Computed values

Crystal; Case; Functional; Remark; ΔE_ads relative to the clean surface (positive = weaker adsorption) [eV]
NH2NH adsorbed on Ru(0001) precovered with 1.3 dmpd per nm²; 1.59 nm² cell, dmpd: 2,4-dimethylpentadienyl; r2SCAN+rVV10//rev-vdW-DF2; "the same calculation in rev-vdW-DF2 missed its lab check on clean surfaces; the clean surface's cell may differ in width"; 0.30